Calculated properties

r2SCAN meta-GGA run on Hf on Si's site near the interface of Hf0.5Zr0.5O2/SiO2 on Si(001), 0.1 Å deep in amorphous Hf0.5Zr0.5O2 from its first interface with SiO2, interface 2, site bonded to 4 O (remark: one site in one model; shallow levels aren't counted) finished: charge state stable for all Fermi levels in the Si band gap = 0.00 e
HSE06 hybrid DFT run on Ga vacancy with added 2 H near the interface of Si3N4 on the polar faces of Al0.25Ga0.75N, cation-polar (0001) Al0.25Ga0.75N/Si3N4 interface #1, site 3.2 Å into Al0.25Ga0.75N (remark: one site in one model; a broken-symmetry spin state; not checked against measurements) finished: energy required to remove 2 H as free atoms, with the charge staying at +1 = 9.23 eV
r2SCAN meta-GGA run on interstitial O in amorphous Ga-Zn-O with an Ga/Zn atomic ratio of 1/2, at a site where it rests at charge 0 as a peroxide ion, with O bonded to Zn at 1.96 Å, Ga at 1.98 Å, and O bonded to Ga at 1.89 Å, Zn at 2.08 Å, Fermi level at the conduction band minimum, against ½O2 (remark: a learned potential made the glass; not checked against measurements, and a related check on crystals missed; one site in one model) finished: energy of formation for charge state -2 = -1.85 eV
TASK on r²SCAN+rVV10 geometries run on W/o-Hf0.5Zr0.5O2/W stack in short circuit ((001)-oriented Pca2_1 film, (110)-oriented metal), 8 cation planes thick, ordered alloy, bcc W strained to fit the film, abrupt single-domain model, polarization counted from cubic fluorite, with Al in place of all the outermost cations and 1/2 O removed for each outermost cation at its top interface (remark: not checked against measurements; such voltages were far off in lab checks, mostly with the wrong sign) finished: built-in bias from the top-minus-bottom electron barrier difference at zero electric displacement = 0.26 V
HISS + transition-state theory with a kT/h prefactor run on vacant O site near the boundary between non-crystalline La2O3 and non-crystalline HfO2, 1.2 Å into the amorphous La2O3 from interface 1, total charge +1, reaction: H in the O vacancy → the vacancy + H on a nearby anion (remark: one path at one site in one model; an end point may not be fully relaxed; may include a change elsewhere in the stack; the path dips below its start; not checked against measurements) finished: base-10 logarithm of the zero-point-corrected forward rate in s⁻¹ at 125 °C = -21.7, base-10 logarithm of the zero-point-corrected forward rate in s⁻¹ at 400 °C = -7.3
rev-vdW-DF2 run on the reaction CH3NC(CH2)N* → CH2CN* + CH3N* on Al/Cu-terminated η2-CuAl(001) (axes b < c < a) (remark: this method missed its lab check; the barrier may be too low, as DFT didn't follow the whole path) finished: Ea from the adsorbed reactant = 1.54 eV
HSE06 ΔSCF on r²SCAN+rVV10 geometries run on clean Ge(100)-p(2×2) surface with asymmetric dimers, N atom (bonded to 2 H and N) of intact adsorbed N2H4, θ = 0.78 nm⁻² (remark: not checked against measurements; less sure, as electrons probably drifted into a level that the hole pulls down) finished: ΔEB(N 1s) relative to N coordinated by 2 H and one N in N2H4 gas = -0.58 eV
DD-PBE0 on HSE06 geometries run on monoclinic zirconium(IV) oxide, Nb_Zr defect, charge -1, spin 1, about C1 symmetry, nucleus: Zr with 7 O at 2.07 to 2.26 Å, 3.43 Å from the atom with the most spin finished: net unpaired spin inside the atomic Voronoi polyhedron = 0.010 electrons
ωB97X-D3(BJ) run on gaseous AsMe2(NiPr2), name: (diisopropylamino)dimethylarsine finished: As partial atomic charge (Hirshfeld) = 0.23 e, q_Hirshfeld per Me ligand = -0.06 e, HPA charge on N(iPr)₂ = -0.11 e
PBEsol on HSE06 geometries run on monoclinic HfO2 (space group P21/c), Ti on Hf's site next to Zr on Hf's site, charge +1, spin 1/2, about C1 symmetry, nucleus: Zr with 7 O at 2.03 to 2.24 Å, part of the defect, 2.24 Å from the atom with the most spin (remark: hardly checked against measurements for such a metal; the isotropic part is numerically unsure by about 3 MHz; the isotropic part lacks core polarization) finished: ⁹¹Zr Fermi contact term A_iso = 5.33 MHz
HSE06 (partly with r²SCAN force constants) + T-matrix and Boltzmann transport run on alpha-Ga2O3 (space group R-3c), Cl on O's site, charge +1, no free-carrier scattering, 1e20 defects/cm³ (remark: the same calculation in r2SCAN missed its lab check on dopants that give free carriers; the defect's scattering is probably a little low) finished: average rate of phonon scattering by defects at 1.5 THz = 1.3 ns⁻¹, average rate of phonon scattering by defects at 2 THz = 4.7 ns⁻¹, average rate of phonon scattering by defects at 3 THz = 72 ns⁻¹, average rate of phonon scattering by defects at 4 THz = 85 ns⁻¹, average rate of phonon scattering by defects at 6 THz = 77 ns⁻¹, average rate of phonon scattering by defects at 8 THz = 110 ns⁻¹
rev-vdW-DF2 run on COOH adsorbed on Ru(0001) precovered with 1.9 (MeCp) per nm², 1.59 nm² cell (remark: this method missed its lab check on clean surfaces) finished: formation energy relative to H2O(g), CH4(g) and H2(g) = 0.85 eV
transition-state theory on ωB97M-V//r²SCAN+rVV10 run on hydroxylated hexagonal La2O3(0001) at a coverage of 10.0 OH per nm², reaction O-La(C5H5)2* + H2O → O-La(C5H5)(OH)* + CpH (co-reactant's ligand exchange; following O-H* + LaCp3 → O-La(C5H5)2* + CpH; the grafted La is bonded to one O and two OH of the surface), lateral cell area of 1.20 nm² (remark: r2SCAN+rVV10 missed its lab check on barriers; the barrier may be largely the molecule's release from another site; the products lie above the transition state; the reference surface relaxed to a lower form; the surface rearranged as it relaxed) finished: base-10 logarithm of the rate constant (s⁻¹) at 400 °C, with the adsorbed state as the initial state = 6.2
TASK run on V_O + 2 H near the m-HfO2(001)/a-SiO2 interface, defect depth 0.2 Å from interface 1, host m-HfO2 (remark: one site in one model; the passivant doesn't stay bonded at the defect; the defect moves or rebonds away from this site; a nearby site is lower; a lower state of another sort isn't counted; includes a wider rearrangement of the stack; the same calculation in HSE06 missed its lab check) finished: trap energy above the monoclinic HfO2 valence band, +4/+2 transition = 2.98 eV
LAK on r²SCAN geometries run on In-Ga-Zn oxide (amorphous, 3:1:1 metal atomic ratio), In atom (with a share of the trapped electrons; neighbours O at 2.12, 2.13, 2.27 and 2.38 Å; nearest metal Ga at 2.76 Å; 1.62 Å from the defect) at an O vacancy (charge 0; the missing O was bonded to 2 In and 1 Ga; nearest metals In at 1.6 Å, Ga at 1.7 Å, In at 2.2 Å, In at 3.1 Å and Zn at 3.5 Å) (remark: such values missed their lab check, which had only other elements; a learned potential made the glass; the sign means little, as η is near 1) finished: C_Q(¹¹⁵In) = -310 MHz, η (EFG) = 0.99
r2SCAN meta-GGA run on amorphous In-Zn oxide (In:Zn = 5:1), In atom (bonded to 5 O; 2.48 Å from the defect) at an O vacancy holding one H (charge -1; as H on metal; the missing O was bonded to 4 In; nearest metals In at 1.7 Å, In at 2.4 Å, In at 2.4 Å, In at 2.8 Å and Zn at 3.4 Å) (remark: not checked against measurements; a learned potential made the glass; metals trap two of the electrons, and in HSE06 such forms are almost never as stable as charge +1; without the cell's charged background, about 0.2 eV higher per unit of positive charge; with the core hole its sign may differ) finished: initial-state In 1s core-level binding energy shift relative to the In average in the defect-free film = -0.33 eV, initial-state indium 1s core-electron binding energy minus that of the same atom without the defect = -0.15 eV
PBEsol ΔSCF on r²SCAN+rVV10 geometries run on α-cristobalite SiO2(101) with 4.9 single silanols per nm², C atom (in C7H9Mn; bonded to 2 H and 2 C) of the adsorbed product of the step O-H* + Mn(EtCp)2 → O-Mn(EtCp)* + EtCpH, coverage 0.61 per nm² (remark: its lab check passed, but had no case like this; the product may have lower forms) finished: BE(C 1s) relative to E_vac of the surface prior to adsorption (single-line experimental calibration) = 290.12 eV
rev-vdW-DF2//r²SCAN+rVV10 run on diamond(111), with one H on each top C atom, after adsorbing 9.1 O per nm², reaction O(g) → O(surface), A = 0.88 nm² per surface cell (remark: r2SCAN+rVV10 missed its lab check on metals) finished: average reaction energy from zero to this coverage = -4.90 eV
r²SCAN molecular dynamics run on bare bixbyite In2O3(111), recoil ejection of O from the surface, PKA: outermost O, 3 O-In bonds to the surface, recoil energy 7.885 eV at polar angle 50° from the outward normal, random unblocked azimuth, 1.78 nm² cell, 0 K, single MD trajectory finished: potential energy gained by the system at time 8.68 fs = 1.90 eV, potential energy gained by the system at time 19.33 fs = 4.00 eV, potential energy gained by the system at time 32.54 fs = 5.00 eV, potential energy gained by the system at time 52.5 fs = 5.57 eV
r²SCAN with semicore states run on In-Ga-Zn oxide (amorphous, 2:3:1 metal atomic ratio), O atom (bonded to 1 In, 1 Ga and 1 Zn at 1.86 to 2.06 Å), defect-free quenched configuration #5 (remark: such values missed their lab check; a learned potential made the glass) finished: nuclear quadrupole coupling constant C_Q of ¹⁷O = 4.64 MHz
r2SCAN meta-GGA run on amorphous In-Zn-O with In:Zn = 2:1, O atom (bonded to 2 In and 1 Zn; to 2 In and 2 Zn without the defect; 2.65 Å from the defect) at interstitial H (charge +1; as a hydroxyl; nearest metals Zn at 2.5 Å, In at 2.6 Å, In at 2.7 Å, In at 3.1 Å and Zn at 3.1 Å) (remark: such values missed their lab check; a learned potential made the glass; includes a lasting rearrangement of the glass) finished: nuclear quadrupole coupling constant C_Q of ¹⁷O = 5.97 MHz, η (EFG) = 0.58
optB88-vdW//rev-vdW-DF2 run on reaction cyclo[CH2CH2CHCHCH2CHCHCH]* → cyclo[CH2CHCHCH2CHCHCHCH]* + H* on Al/Cu-terminated θ-CuAl2(101) (remark: the same calculation in rev-vdW-DF2 missed its lab check) finished: Ea from the adsorbed reactant = 1.13 eV
DD-r²SCAN run on wurtzite aluminium nitride, Hf_Al-Mg_Al associate, lowest formation energy configuration for each q (remark: not checked against measurements) finished: lowest principal value of the defect elastic dipole, q = -1, Fermi energy at the valence-band maximum (expansion positive) = 9.6 eV, middle of the three eigenvalues of the elastic dipole P, charge state q = -1, Fermi level pinned at the VBM, P > 0 for expansion = 25.0 eV, largest principal elastic dipole component, q = -1, Fermi level referenced to and set at the VBM (positive sign for lattice dilation) = 25.5 eV
optB88-vdW//rev-vdW-DF2 run on dissociation of adsorbed Al(CH3)ClF into Al(CH3)F* and Cl* on Al-terminated ZrAl3(110) (D0₂₃ structure) (remark: the same calculation in rev-vdW-DF2 missed its lab check) finished: Ea from the adsorbed reactant = 0.15 eV, transition-state energy referenced to the vapour-phase reactant = -1.84 eV